crystal  space group  method  density of electronic states g(E) within roughly 0.2 eV on either side of the Fermi level [states/eV per atom]  mean Fermi velocity ⟨vF⟩ [10⁵ m/s]  spin polarization P close to the Fermi level [%]  maximum local spin moment [Bohr magnetons]
InFe  P4/mmm  AM05  1.282  3.025  -70.75  2.090